{"compound": "otherwise Cl-passivated Ge(001)-2×1 surface", "system": "reaction Ga(CH3)3(g) → Ga(CH3)2* + CH3* (dissociative adsorption) at the two atoms of one dimer (bare Ge and bare Ge), 2.56 nm² cell", "method": "r2SCAN+rVV10", "remark": "not checked against measurements", "energy of the product relative to the separated reactants [eV]": -2.57}
{"compound": "Mg_i in amorphous La2Si2O7", "system": "mean over cells' lowest sites", "method": "HSE06 on r2SCAN geometries", "remark": "not checked against measurements; a learned potential made the glass; a charge between them is left out, as it didn't stay on the guest", "(0/2+) thermodynamic transition level above the valence band edge [eV]": 4.71}
{"compound": "Zr substituting for Al at the Σ3 (111)[1-10] symmetric tilt grain boundary in CsCl-type RhAl", "system": "substituting on the most compressed Al site, one solute atom per 0.61 nm²", "method": "r²SCAN", "remark": "not checked against measurements", "segregation energy E_seg (zero: solute substituting in bulk RhAl, negative: bound) [eV]": -0.31}
{"compound": "amorphous 1:1:4 indium-gallium-zinc oxide", "system": "Zn atom (bonded to 4 O; 2.81 Å from the defect) at interstitial H (charge -1; as a hydroxyl; nearest metals Zn at 2.5 Å, Zn at 2.5 Å, In at 2.7 Å, Zn at 2.7 Å and Zn at 2.8 Å)", "method": "r²SCAN", "remark": "such values missed their lab check; a learned potential made the glass; metals trap two of the electrons, and in HSE06 such forms are almost never as stable as charge +1; includes a lasting rearrangement of the glass", "electric quadrupole interaction constant C_Q(⁶⁷Zn) [MHz]": -25.2, "asymmetry parameter η of the electric field gradient tensor": 0.57}
{"compound": "the gas-phase protolysis Ta(OH)3F2 + H2O → Ta(OH)4F + HF", "method": "collision-limit rate theory on ωB97M-V//ωB97X-D3(BJ)", "remark": "this method missed its lab check on rates; no saddle was found, and the real rate may be far lower", "upper bound on log₁₀(k∞/k_coll) at 100 °C": -6.2, "upper bound on log₁₀(k∞/k_coll) at 200 °C": -5.0, "upper bound on log₁₀(k∞/k_coll) at 300 °C": -4.3, "upper bound on log₁₀(k∞/k_coll) at 400 °C": -3.7}
{"compound": "organosilicate glass (SiCOH) with one methyl group to three Si (modelled as Si30C10O55H30)", "system": "reaction Si-O + HBr → Si-Br + H-O of one molecule with one Si-O bond, at one 1.62 Å bond picked for a low transition state, with the attacked Si bonded to 4 O, and the leaving O to 2 Si at an angle of 122° to the bond, before the molecule comes", "method": "r2SCAN+rVV10", "remark": "the glass is a bond-switching model", "Bader charge on Si at the site of attack [e]": 3.26, "atoms-in-molecules (AIM) net charge of the leaving oxygen [e]": -1.63}
{"compound": "hydroxylated m-ZrO2(-111) slab carrying 4.5 bridging OH groups per square nanometre", "system": "reaction O-Zr(NMe2)3* + O → O-Zr(NMe2)2(NMeCH2)* + OH (hydrogen abstraction by a radical; following O-H* + Zr(NMe2)4 → O-Zr(NMe2)3* + HNMe2; the grafted Zr is bonded to two O of the surface), 1.33 nm² cell", "method": "r2SCAN+rVV10", "shift in the cell's dipole toward the vacuum after the step and purge of any gaseous product, referenced to the pre-step surface [e Å]": -0.06}
{"compound": "Si–O bond cleavage in Si(OH)F2-OSi(OH)3 (SiO2 cluster model) by HF with HCl in aqueous solution", "system": "3 further explicit waters, etchant at 1 mol/L, its parts already together, associative path", "method": "PBE0-D3(BJ)/SMD//B3LYP-D4", "remark": "this method missed its lab check", "reactant-complex free energy at 25 °C, referenced to the free reactants [kJ/mol]": 11.8, "ΔG of TS1 for Si-F bond formation at 25 °C with respect to the separate reactants [kJ/mol]": 36.8, "ΔG(INT1, adduct) at 25 °C relative to separated reactants [kJ/mol]": 15.9, "ΔG‡(TS2, H transfer) measured from the separated reactants at 25 °C [kJ/mol]": 26.1, "ΔG(separated reactants → adduct Int2) at 25 °C [kJ/mol]": 26.9, "ΔG‡ for Si-O bond cleavage via TS3 measured from the separated reactants at 25 °C [kJ/mol]": 34.0}
{"compound": "(101) face of alpha-cristobalite SiO2 carrying 4.9 hydroxyls per square nanometre as single silanols", "system": "C atom (in C4H15HfN2O3Si; bonded to 3 H and N; C-N 1.45 Å) of the adsorbed product of the step Hf-O-H* + SiH(NMe2)3 → Hf-O-SiH(NMe2)2* + HNMe2 (earlier: HfCl4 binds at O-H and loses Cl as HCl, then H2O replaces the grafted group's Cl with OH, releasing HCl (three times)), coverage 0.61 per nm²", "method": "r2SCAN ΔSCF on r2SCAN+rVV10 geometries", "remark": "not checked against measurements; the product may have lower forms", "ΔBE(C 1s) vs. C bonded to 3 H and N in SiH(NMe2)3(g) [eV]": -0.12}
{"compound": "H-MoTe2 (one layer) on a polar CuBiP2S6 monolayer substrate", "system": "√3×√3 on 1×1 cells, rotated by 30°, the polar layer strained to fit, the polar layer's dipole towards H-MoTe2, which lies on its side with the Cu", "method": "HSE06 on r2SCAN+rVV10 geometries", "remark": "not checked against measurements", "VBM vs. top-side vacuum level at Γ (supercell, folded BZ) [eV]": -5.225, "contribution of layer 1 from the bottom to the valence band maximum [%]": 0.00, "contribution of layer 2 from the bottom to the valence band maximum [%]": 100, "E_CBM at the supercell Γ point with the upper vacuum level set to zero [eV]": -3.686, "wavefunction weight on layer 1 from the bottom at the conduction band edge Ec [%]": 0.00, "wavefunction weight on layer 2 from the bottom at the conduction band edge Ec [%]": 100}
{"compound": "zinc blende SiC", "system": "Li_{Si} center, charge -1, 2 unpaired electrons, no free-carrier scattering", "method": "PBEsol (partly with r2SCAN force constants) + T-matrix and Boltzmann transport", "remark": "the same calculation in r2SCAN missed its lab check on dopants that give free carriers; the defect's scattering is probably a little low; leaves out scattering by the defect's spin or reorientation; may not be converged in the phonon mesh; rough, as its electronic state depends on the k-points; sensitive to a small gap between the defect's levels", "defect density threshold for 10% suppression of κph at room temperature [cm⁻³]": 5.1e+18, "defect density threshold for 50% suppression of κph at room temperature [cm⁻³]": 7.5e+19}
{"compound": "InGaZnO4", "space_group": "P2/m, no. 10", "system": "Mg_{Zn}–Li_{Zn} complex, Ga and Zn ordered in rows, charge 0, spin 1/2, about C1 symmetry, nucleus: O with 1 Ga at 1.91 Å, 1 Li at 2.03 Å and 1 Zn at 2.03 Å, with the most spin", "method": "HSE06", "¹⁷O Fermi contact term [MHz]": -50.5, "¹⁷O anisotropic HFCC A_aniso (A∥ = A_iso + 2A_aniso) [MHz]": -127, "quadrupolar coupling constant χ of oxygen-17 [MHz]": -13.7, "ηQ": 0.35, "Voronoi atomic spin population ρ [electrons]": 0.842, "spin-up minus spin-down s occupation in the atom's PAW sphere [electrons]": 0.012}
{"compound": "the reaction Mo(CH2CHCH2)(CO)2* → Mo(CO)2* + CH2CHCH2* on Mo(111)", "method": "RPBE//rev-vdW-DF2", "remark": "the barrier may be far too high, as the path may not begin at the reactant's lowest pose", "intrinsic activation energy of the surface step, from the adsorbed reactant [eV]": 0.76}
{"compound": "a-Ta2O5 (4.7 OH/nm²)", "system": "surface O atom (bonded to Ta, and to Al of the adsorbate; 1.2 Å below the adsorbate-free surface's top heavy atom) beside the adsorbed product of the step O-H* + O-AlMe2* → (O)2AlMe* + CH4 (earlier: AlMe3 monomer binds at O-H and loses Me as CH4), coverage 0.79 per nm²", "method": "r2SCAN on r2SCAN+rVV10 geometries", "remark": "one small patch, and a learned potential made the glass; the surface is metastable, as it has a lower form; the product may have lower forms", "Bader atomic charge q(O) in the electronic ground state [e]": -1.29, "net Bader charge of the core-ionized oxygen atom, core-hole charge included [e]": -0.77}
{"compound": "an As vacancy near the interface of HfO2 on Ga-terminated GaAs(001)", "system": "4.7 Å into the GaAs from interface 1, the upper cation-terminated (001) face of GaAs against HfO2, at a site bonded to 4 Ga", "method": "HSE06", "remark": "one site in one model; a metastable level; this method missed its lab check; includes rebonding", "vertical trap level above EV of GaAs, charge state +1 → 0 [eV]": 1.18, "E_relax after vertical transition (+1 → 0) [eV]": 0.48, "vertical trap level above EV of GaAs, charge state 0 → +1 [eV]": 0.25, "E_relax after vertical transition (0 → +1) [eV]": 0.45, "ΔQ (+1/0) [amu^½ Å]": 5.9}
{"compound": "TaC", "space_group": "Fm-3m", "system": "free-standing 0.76 nm diameter [100] nanowire, 18 atoms per repeat, as Ta9C9", "method": "r²SCAN", "N_broken/N_bulk for bonds no longer than 2.68 Å in the ideal cut [%]": 22, "undercoordinated atom fraction (as cut, before relaxation) [%]": 89}
{"compound": "reaction Ru(hfac)2(CO)2* → Ru(hfac)(CO)2* + hfac* on Ru(0001)", "system": "hfac: hexafluoroacetylacetonate", "method": "RPBE//rev-vdW-DF2", "remark": "the saddle is mainly another motion than the bond's breaking; the reactant is unbound in this method, so this means little; the top lies below the separated reactants or products", "intrinsic activation energy of the surface step, from the adsorbed reactant [eV]": -0.03}
{"compound": "gas-phase silylation Ru(C2H5)Cp(CO)2 + SiH2Cl2 → Ru(SiHCl2)Cp(CO)2 + C2H6", "method": "PW6B95-D3(BJ)//ωB97X-D3(BJ)", "remark": "not checked against measurements; part of the path wasn't followed, so the barrier may be higher; a lower saddle may exist", "enthalpy of the singlet transition state relative to the separated reactants at 298 K [kJ/mol]": 153.7}
{"compound": "beta-Si3N4", "system": "Rh_{Si} center, charge -1, spin 1, about C1 symmetry, nucleus: Si with 4 N at 1.66 to 1.75 Å, 3.11 Å from the atom with the most spin", "method": "PBEsol on HSE06 geometries", "remark": "the isotropic part lacks core polarization", "²⁹Si Fermi contact term [MHz]": -9.37, "A_dip(²⁹Si) (A∥ = A_iso + 2A_dip) [MHz]": 0.64}
{"compound": "gaseous Rh(N(CH3)2)F5", "method": "ωB97M-V//ωB97X-D3(BJ)", "remark": "spin-contaminated", "ground-state spin multiplicity": 2}
{"compound": "amorphous In-Ga oxide (In:Ga = 2:1)", "system": "Ga atom (neighbours O at 1.85, 1.89 and 1.94 Å; H at 1.58 Å; nearest metal In at 3.22 Å; 1.58 Å from the defect) at an O vacancy holding one H (charge +1; as H on metal; the missing O was bonded to 1 In and 2 Ga; nearest metals Ga at 1.9 Å, Ga at 2.5 Å, In at 2.6 Å, In at 2.9 Å and Ga at 3.6 Å)", "method": "HSE06 ΔSCF on r2SCAN geometries", "remark": "not checked against measurements; a learned potential made the glass; without the cell's charged background, about 0.2 eV higher per unit of positive charge", "Ga 2p core-level binding energy shift relative to the Ga average in the defect-free film [eV]": 0.12}
{"compound": "surface-fluorinated bixbyite In2O3(111) (F coverage: 3.4 atoms/nm²)", "system": "ligand transfer F* + HCOOH → HCOO* + HF, which hands HCOO to a top In atom (originally bonded to 3 O and 3 F), 1.78 nm² cell", "method": "rev-vdW-DF2//r2SCAN+rVV10", "remark": "not checked against measurements; the reagent may bind far more strongly at the surface's O", "binding energy of the reactant on the surface before reaction (negative if bound) [eV]": -0.76}
{"compound": "HfO2", "space_group": "Pca21", "system": "La on Hf's site next to Y on Hf's site, charge -1, spin 1/2, about C1 symmetry, nucleus: O with 1 Hf at 2.06 Å, 1 O at 2.12 Å, 1 Y at 2.23 Å and 1 La at 2.29 Å, with the most spin", "method": "HSE06", "remark": "this charge is never the stable one; the electron may be partly the host's own", "Np↑ − Np↓ in the atom's PAW sphere [electrons]": 0.486}
{"compound": "SiH3N(CH3)2* → SiH2N(CH3)2* + H* on Ni/Si-terminated NiSi(111) with 1.9 (Cp) per nm² already adsorbed", "system": "1.54 nm² cell", "method": "harmonic transition-state theory on optB88-vdW//rev-vdW-DF2", "remark": "the same calculation in rev-vdW-DF2 missed its lab check on clean surfaces' barriers; an adsorbed state may be short-lived; the saddle has no imaginary mode on a rigid slab; the saddle is mainly another motion than the bond's breaking; may be too fast, as any rise to the separated fragments isn't counted", "200 °C forward rate constant, log10(k/s⁻¹)": 11.0, "300 °C forward rate constant, log10(k/s⁻¹)": 11.3, "400 °C forward rate constant, log10(k/s⁻¹)": 11.4}
{"compound": "a-As2Se3", "system": "reaction As-Se + HCl → As-Cl + H-Se of one molecule with one As-Se bond, at one 2.41 Å bond picked as typical, with the attacked As bonded to 3 Se, and the leaving Se to 2 As at an angle of 93° to the bond", "method": "PBE0-D3(BJ) on r2SCAN+rVV10 geometries", "remark": "barely checked against measurements; a learned potential made the glass; probably about 0.2 eV too low, to judge by coupled cluster on molecules; the highest of 2 saddles; next to no barrier is left with zero-point energy", "E_act with respect to the molecule's most favorable state next to the bond [eV]": 0.07}
{"compound": "reaction SiH3CH3* → CH3* + SiH3* on Si-terminated IrSi(011) (axes b < a < c) precovered with 5.1 F per nm²", "system": "1.57 nm² cell", "method": "r2SCAN+rVV10//rev-vdW-DF2", "remark": "the same calculation in rev-vdW-DF2 missed its lab check on clean surfaces' barriers; the barrier may be too high, as the path starts above the reactants' lowest state; the surface itself rearranges; the layer rearranges into a higher form than its reference, and a lower one may exist", "reverse barrier height, Eb,rev, from products at infinite separation on the surface [eV]": 4.20, "transition-state energy relative to the gas-phase reactant [eV]": 2.44}
{"compound": "gaseous RuH(CO)2", "system": "name: dicarbonylhydridoruthenium", "method": "binary-encounter-Bethe (BEB) theory on G0W0 levels//ωB97X-D3(BJ)", "remark": "not checked against measurements", "total electron ionization (EI) cross-section maximum [Å²]": 13.5, "position of the maximum in the electron ionisation cross-section [eV]": 80}
{"compound": "the reaction SiH2Cl2* → SiH2Cl* + Cl* on Si-terminated NiSi2(111) precovered with 5.2 CH2CHCH2 per nm²", "system": "1.15 nm² cell", "method": "optB88-vdW//rev-vdW-DF2", "remark": "the same calculation in rev-vdW-DF2 missed its lab check on clean surfaces' barriers; the layer has a lower arrangement that the search missed; the surface itself rearranges; the layer rearranges into a higher form than its reference, and a lower one may exist; the search may have missed a lower arrangement of the layer; the barrier may be too low, as DFT didn't follow the whole path", "transition-state energy relative to the gas-phase reactant [eV]": 1.18}
{"compound": "zircon-type HfSiO4", "system": "V_{Hf}–F_{O} complex, charge -1, atom: O with 1 O at 1.49 Å and 1 Si at 1.70 Å, 1.9 Å from the defect", "method": "r²SCAN", "ground-state q_Bader(O) [e]": -0.79, "shift in the QTAIM atomic charge of O from its value in the defect-free crystal [e]": 0.69}
{"compound": "1T-HfS2", "space_group": "P-3m1, no. 164", "system": "Cd_{Hf} center, with the pure elements as reservoirs", "method": "HSE06", "remark": "not converged with the cell's size; a hybrid suits this metal reservoir poorly; not checked against measurements", "formation energy at the VBM for charge state -1 [eV]": 6.98}
{"compound": "α-AlF3(01-12) at its sixfold site", "system": "ligand transfer F* + B(CH3)3 → CH3* + BF(CH3)2, which hands CH3 to a top Al atom (originally bonded to 6 F), 1.92 nm² cell", "method": "r2SCAN+rVV10", "remark": "the saddle may be that of another motion", "change in zero-point energy from the adsorbed state to the transition state [eV]": -0.04, "ΔZPE‡ (separated reactants → TS) [eV]": 0.04}
{"compound": "hydrogen-terminated 4H-SiC(11-20) surface", "system": "neutral P atom on C's site, 1.07 nm² cell", "method": "r2SCAN+rVV10", "remark": "its k-points omit Γ, so the gap may be too wide", "highest occupied level of the slab (with P in the fifth atomic layer, relative to vacuum) [eV]": -2.66, "lowest unoccupied level of the slab (with P in the fifth atomic layer, relative to vacuum) [eV]": -2.09, "highest occupied level of the slab (with P in the top atomic layer, without that site's H, relative to vacuum) [eV]": -5.60, "lowest unoccupied level of the slab (with P in the top atomic layer, without that site's H, relative to vacuum) [eV]": -2.10}